Calculated properties

With r2SCAN+rVV10, we obtain for the reaction SiMe3(NMe2) → SiMe3* + NMe2* (SiMe3(NMe2) = (dimethylamino)trimethylsilane) on clean Cu(110) (1.08 nm² surface unit cell) a Bader charge of the reacting Cu atom at the transition state of -0.02 e, a Bader charge of the reacting Si atom at the transition state of 2.49 e and a Bader charge of the reacting N atom at the transition state of -1.20 e.